crystal & space group & case & method & remark & calculated band gap [eV] & lab value \\
\hline
MnRh$_{6}$Co & P-6m2 & -3.6% uniaxial deformation along [1-100] & GGA-PBEsol & - & 0.00 & - \\
Hf$_{5}$C$_{2}$N$_{3}$ & R-3m & under biaxial strain of +2.4% in the (0001) plane, other dimensions fixed & LAK & - & 0.00 & - \\
ordered Sc$_{0.75}$In$_{0.25}$N & R-3m & uniaxial strain ∥ [0001]: -4.5%, transverse dimensions constant & GGA-PBEsol & - & 0.56 & - \\
YScN2 & P4/mmm & +3.6% shear strain between [001] and [110] & WC & - & 0.00 & - \\
In$_{6}$TeSe$_{2}$S$_{3}$ & Cm & -1.2% uniaxial deformation along [100] & HSE06@PBE & - & 1.08 & - \\
ordered GeS$_{1.25}$Se$_{0.75}$ & Pm & - & GGA-PBE & - & 0.00 & - \\
Bi2Te3 & - & sheet, +1% biaxial strain in its plane & r2SCAN meta-GGA & - & 1.23 & - \\
ordered Ga$_{0.8}$Al$_{0.2}$As & Cm & uniaxial strain ∥ [010]: +2%, transverse dimensions constant & PW91 & - & 0.25 & Ga0.8Al0.2As (alloy, F-43m): band gap 1.76 eV (film, low temperature, -400 mV bias, photocurrent onset) \\
rock-salt SnSe & - & +0.75% uniaxial deformation along [001] & r2SCAN meta-GGA & - & 0.00 & unstrained SnSe (phase not stated): band gap 0.9 eV (indirect, bulk) \\
ordered Zr$_{0.5}$Ti$_{0.5}$CoAs & P-4m2 & - & WC & - & 1.11 & - \\
Zn$_{3}$Se$_{2}$Te & P6$_{3}$mc & - & GGA-PBE & - & 0.61 & - \\
HfPbGeSiO$_{8}$ & P2 & - & HSEsol & - & 3.13 & - \\
Li2BiAsF12 & P-1 & +0.8% biaxial strain in the (001) plane & GGA-PBE & - & 2.80 & - \\
ordered Si$_{0.5}$Ge$_{0.5}$ & Pm & +0.8% uniaxial deformation along [010] & GFN1-xTB (tight binding) & doubtful: the gap is so narrow that the bands may be crossed or inverted & 0.08 & Si0.5Ge0.5 (alloy, amorphous): optical gap 1.45 eV (film, hydrogenated a-Si,Ge:H, about 50 at.% Ge, glow discharge, Tauc plot) \\
MoTeO$_{6}$ & Pmn2$_{1}$ & biaxially strained by +1% in the (010) plane & GGA-PBE & - & 0.00 & - \\
BaPbTeSe & R3m & - & r2SCAN meta-GGA & - & 1.97 & - \\